At the r²SCAN+rVV10 level, the band of the scissor of NH2 bonded to Si (mixed with the scissor of NH2 bonded to Hf; one mode per cell) at the reacting site before the step N-Hf(NH2)(NMe2)2* + NH3 → N-Hf(NH2)2(NMe2)* + HNMe2 (earlier: Hf(NMe2)4 binds at N-H and loses NMe2 as HNMe2, then NH3 replaces the grafted group's NMe2 with NH2, releasing HNMe2) on (0001)-oriented β-Si3N4 with 6.0 NH2 and 6.0 NH surface species per nm² (1.5 nm² cell) (remark: such values missed their lab check in r2SCAN+rVV10) shows a harmonic wavenumber of 1545 cm-1 and a harmonic wavenumber with D in place of H of 1147 cm-1.

At the rev-vdW-DF2 level, the band of the N-C stretch of CH2 bonded to two Mo and N (mixed with the N-C stretch of CH3 bonded to N; one mode per cell) at the reacting site after the step NMe2* → MeN=CH2* + H* (earlier: NMe2 is adsorbed alone) on bare Mo(110) (1.1 nm² cell) (remark: such values missed their lab check in r2SCAN+rVV10; the product may have lower forms) shows a harmonic wavenumber of 867 cm-1.

According to B3LYP-D4/C-PCM, the intermediate in the aqueous cleavage of the Ge-O bond of GeH(SiH3)2-OH (a cluster model of SiGe) by acid hydrolysis with H3O⁺ (3 further explicit waters, etchant at 1 mol/L, associative path; at this point: adduct) has a Ge-O distance (bond to the leaving group) of 2.525 Å.

At the r²SCAN+rVV10 on r²SCAN geometries level, cleavage through a sheet of C on N sites in the (10-10) plane of TaN in P-6m2, hexagonal (WC-type structure, 2.95 C per nm² or 1 per 4 primitive cells of the plane, neutral cell, cut between atomic planes 1.70 Å apart, with N outermost on one side and Ta on the other) (remark: not checked against measurements; r2SCAN probably overstates the clean faces' magnetism; the guest affects this cut only indirectly) shows a change in the rigid work of separation per C atom (from the pure crystal's) of -0.69 eV, a peak traction (in rigid separation, estimated at r2SCAN's peak opening) of 58.9 GPa and a relative change in the peak traction (from the pure crystal's, estimated at r2SCAN's peak opening) of -9.4 %.